{"compound": "VCr", "space_group": "C2/c", "method": "r2SCAN", "a-axis length [Å]": 4.956, "length of lattice vector b [Å]": 8.367, "unit cell dimension c [Å]": 2.893, "theoretical density [g/cm^3]": 7.016, "mean nearest-neighbor separation [Å]": 2.471, "mean interatomic distance between chromium and its 8 nearest neighbouring atoms [Å]": 2.493}
{"compound": "Cl4Fr2I2Mn", "space_group": "I4/mmm, #139", "system": "+0.5% biaxial strain in the (001) plane", "method": "optB88-vdW+U", "total magnetic moment per atom [μ_B/atom]": 0.34}
{"compound": "Al8CaCdO14", "space_group": "C2, #5", "system": "-0.75% uniaxial strain along [010]", "method": "PBEsol", "remark": "without LO-TO splitting", "ω_max(Γ) [cm^-1]": 913}
{"compound": "MoS6V2", "space_group": "R-3, #148", "system": "on the lattice of MoSn2S6", "method": "r2SCAN+rVV10", "remark": "without LO-TO splitting", "ω_max(Γ) [cm^-1]": 298}
{"compound": "AlB3N4", "space_group": "P-4m2, #115", "system": "+3% uniaxial strain along [110]", "method": "GFN1-xTB (tight binding)", "strain energy [meV/atom]": 8.318, "uniaxial tensile stress (negative in compression) [GPa]": 12.51}
{"compound": "GeNiPd", "space_group": "P4/nmm, #129", "system": "+1% uniaxial strain along [110]", "method": "PET-OMat-S (machine-learned potential)", "volume [Å³ per atom]": 13.9}
{"compound": "C2GeNb4Si", "space_group": "P-6m2, #187", "method": "r2SCAN", "phonon-limited basal-plane resistivity at 300 K [μΩ-cm]": 23.76, "300 K lattice-scattering resistivity along c [μΩ-cm]": 18.04, "λep": 0.393, "mean free path le of conduction electrons at 300 K [nm]": 7.813}
{"compound": "CuHf4Sc", "space_group": "P4/mmm, #123", "method": "rVV10", "N(E) within ~0.2 eV of EF [states/eV per atom]": 1.234}